Simulation summary

rVV10 predicts that the point defect $\mathrm{I_{S}}$ (site 2 of 2) in 4H-SnS$_{2}$ (1 out of 16) has a substitution energy E$_{sub}$ of 0.2 eV. HSE06 gives the (1 0 0) face of Pt-Ni-Al compound PtNi$_{3}$Al$_{4}$ (space group No. 139) (film thickness 10.3 Å) an E$_{vac}$ − E$_{F}$ of 4.9 eV. LDA gives V2HfMoO8 (space group Cmm2) a N(E) within ~0.4 eV of E$_{F}$ of 0.495 states/eV per atom, a DOS spin polarization near E$_{F}$ of 24.11 % and a max. atomic spin moment m$_{s}$ of 1.112 Bohr magnetons. PBEsol gives the point defect $\mathrm{Zn_{Au}}$ (site 3 of 3) in barium silver gold antimonide (Ba$_{2}$AgAu$_{4}$Sb$_{3}$) (space group No. 21) (1 out of 12) a substitution energy E$_{sub}$ of 0.4 eV. PBEsol gives the point defect $\mathrm{Al_{i}}^{0}$ in Mn-Pt-Al compound MnPt$_{2}$Al$_{4}$ (space group No. 166) (28-atom supercell, referenced to the pure elements) an energy of formation of 1.1 eV. HISS gives the (1 0 0) face of Ni-Cu-Zn compound Ni$_{4}$Cu$_{3}$Zn (space group No. 139) (film thickness 9.9 Å) (remark: doubtful: it includes the strain energy of another functional's geometry) a surface energy σ of 1.8 J/m2. PBEsol predicts that Ta2NbRu (space group Fm-3m) has a formation enthalpy of -0.3 eV/atom. PET-MAD-S 1.6 (machine-learned potential) gives the Nb-Rh-Zn compound NbRh$_{2}$Zn (space group No. 139) (remark: doubtful: it relaxed to a cell whose proportions differ from the given one's by over 8%; without LO-TO splitting) a maximum zone-center phonon frequency (no LO-TO splitting) of 225 1/cm. PBEsol predicts that the (1 1 0) face of Hf-Pd-Cu compound HfPdCu (space group No. 107) (film thickness 14.3 Å) (remark: doubtful) has a N(E) within ~0.2 eV of E$_{F}$ of 0.459 states/eV per atom. MACE-MPA-0 (machine-learned potential) predicts that the Sr-Cu-Ag-Zn compound Sr$_{2}$CuAgZn (space group No. 8) has a bulk modulus B of 29 GPa. r²SCAN+SOC predicts that the Ti$_{3}$AsSe$_{3}$ (10$\bar{1}$0) surface (space group No. 176) (film thickness 8.5 Å) (remark: doubtful: it includes the strain energy of another functional's geometry) has a surface energy σ of 1.0 J/m2. MACE-MPA-0 (machine-learned potential) predicts that Pb substituting for Mo (next to 2 Cu, 8 Mo and 4 Ru) in Mo2RuCu (space group P4mm) (1 in 16) has a substitution energy E$_{sub}$ of 1.6 eV. r²SCAN predicts that the point defect $\mathrm{Si_{Sn}}$ in Ca-Pd-Sn compound Ca$_{3}$Pd$_{4}$Sn$_{2}$ (space group No. 12) (1 out of 8) has a substitution energy E$_{sub}$ of 0.1 eV. AM05 gives the point defect $\mathrm{Si_{Ge}}^{0}$ (next to 2 Ge and 2 Si) in Ge$_{4}$SiC (space group No. 119) (30-atom supercell, referenced to the pure elements) (remark: doubtful: it includes the strain energy of another functional's geometry) an energy of formation of -0.1 eV. optPBE-vdW gives the (001) surface of Sc6Ru5Ge (space group Immm) (20.2 Å film) an E$_{vac}$ − E$_{F}$ of 4.2 eV. GAM predicts that the point defect $\mathrm{Ga_{i}}^{0}$ in Ga$_{8}$Te$_{3}$SeS$_{4}$ (space group No. 1) (32-atom supercell, referenced to the pure elements) (remark: doubtful: it includes the strain energy of another functional's geometry) has an energy of formation of 1.9 eV. PBEsol+SOC predicts that the (11-20) surface of CoNi3 (space group R-3m) (3.7 Å film) has a surface energy σ of 2.7 J/m2. vdW-DF gives the rock-salt SrS (1 1 0) surface (film thickness 6.3 Å) a surface energy σ of 1.1 J/m2. optB88-vdW predicts that the Sc-Ti-Zn compound Sc$_{2}$TiZn$_{6}$ (space group No. 191) (remark: doubtful: it includes the strain energy of another functional's geometry) has a formation enthalpy of -0.3 eV/atom. HISS gives the (100) surface of Rb2MnHgCl6 (space group Fm-3m) (14.4 Å film) (remark: not the ground state) a CBM depth below vacuum of 5.0 eV. HSE06 predicts that a (110) film of Mg3Zn2In (about 9 Å thick (on the ordered crystal's own axes), with Ag for the outermost Mg) has a theoretical electronic band gap of 0.0 eV. vdW-DF2 predicts that ordered TiSi$_{0.5}$Ge$_{1.5}$ (space group No. 5) (remark: doubtful: it includes the strain energy of another functional's geometry) has an energy relative to the composition-weighted average of TiSi$_{2}$ and TiGe$_{2}$ in their Fddd forms of 23.96 meV per atom. WC predicts that the Co-Ag-Cu compound CoAgCu$_{4}$ (space group No. 99) (remark: doubtful: it includes the strain energy of another functional's geometry) has a formation enthalpy of 0.1 eV/atom. PET-OMAD-S (machine-learned potential) gives a neutral Zr interstitial in Sc2ZrGaN (space group P4/mmm) (30-atom cell, from the pure elements) an energy of formation of 4.0 eV.